First-principles data

perovskite CaTiO3 with 1 Ti replaced by Y and 1 O by F in a supercell of 8 formula units, most favorable arrangement found, cell and ions relaxed, space group P1, pseudo-cubic axes with a ≤ b ≤ c, monodomain fixed-strain response at 0 K / DFT-LDA (remark: the same calculation in r2SCAN+rVV10 missed its lab check; the field probably drives it into or near another form; the cell is polar, so this may be a frozen ferroelectric's response; r2SCAN+rVV10 overestimates undoped CaTiO3's permittivity) / permittivity between fields of ±1 MV/cm (along b) 126 / polarization induced by 1 MV/cm (along b, in the stiffer sense) 5.67 μC/cm² / energy density stored at 1 MV/cm (along b, in the stiffer sense) 2.61 J/cm³ / polarization induced by 1 MV/cm (along b, in the softer sense) 16.40 μC/cm² / energy density stored at 1 MV/cm (along b, in the softer sense) 8.38 J/cm³
polar orthorhombic (Pca21) ZrO2 with Al on 12.5% of the cation sites and Ta on 12.5% of the cation sites, unstressed, disorder represented by a single Zr24Al4Ta4O64 quasirandom cell / r2SCAN+rVV10 / effective coordination number of O 3.0 / mean bond length of O 2.079 Å
the reaction Al(CH3)3* → Al(CH3)2* + CH3* on Rh(111) precovered with 7.0 CH3 per nm², 1.01 nm² cell / r2SCAN+rVV10//rev-vdW-DF2 (remark: the same calculation in rev-vdW-DF2 missed its lab check on clean surfaces' barriers; the saddle has no imaginary mode on a rigid slab; the saddle is mainly another motion than the bond's breaking; the slab's lower magnetic state isn't used; it binds differently on the clean surface) / energy of the transition state less that on the clean surface, both relative to the gas 2.57 eV
Au(111) with 0.9 Cl/nm² on the terrace, etch step *AuCl + *Cl → AuCl2(g) (the Au is an adatom, and takes Cl from the terrace), lateral cell area of 1.16 nm² / rev-vdW-DF2//r2SCAN+rVV10 (remark: not checked against measurements; the saddle may be that of another motion) / activation barrier 0.12 eV / reverse barrier (from the adsorbed products) 0.64 eV
polar orthorhombic (Pca21) ZrO2 with Ga on 6.25% of the cation sites and F on 3.12% of the anion sites, stress-free, one quasi-random Zr30Ga2O62F2 cell / HSE (remark: not checked against measurements) / mean optical permittivity 4.57
gaseous CH2=CMeCOOMe⁺, doublet, cation of: methyl methacrylate / ωB97X-D3(BJ) / highest Hirshfeld spin population on one C atom that bears no H 0.19 / Hirshfeld spin population on the CH2 group 0.41
clean Mo(110), C atom (bonded to 3 H and N; one of 6 alike) of intact adsorbed HfCp(NMe2)3, at a coverage of 0.89/nm² / PBEsol ΔSCF on r2SCAN+rVV10 geometries (remark: its lab check passed, but had no case like this) / core-level C 1s binding energy (from the Fermi level, calibrated to one measured line) 285.55 eV
rhombohedral LiNbO3 (R3c), Mg interstitial (Mg(i)) / HSE (remark: a lower state may be missing; the guest may have taken a host atom's site; this method missed its lab check on levels) / emission width at 300 K (hole capture at charge +1) 0.64 eV